Simulation summary

Q: What does r²SCAN give for decohesion at a (111) layer of vanadium atoms substituting for copper in Cu (No. 225) (4.52 V atoms/nm² (1 per 4 primitive surface cells), charge-neutral supercell, cleaved between atomic layers 2.06 Å apart) (remark: not checked against measurements)?
A: The relaxed W_sep (total for the two surfaces) is 3.18 J m⁻².

Q: What does r2SCAN on rescaled PBEsol geometries give for cleavage along the (111) plane of Co (No. 225) (cut across the 2.00 Å interlayer gap) (remark: not checked against measurements)?
A: The relaxed work of separation W_sep in the 1×1 surface cell (both surfaces combined) is 4.85 J m⁻², the unrelaxed work of separation (both surfaces combined) is 4.96 J m⁻² and the ideal cleavage strength (rigid separation, estimated at the opening where the PBEsol stress peaks) is 38.5 GPa.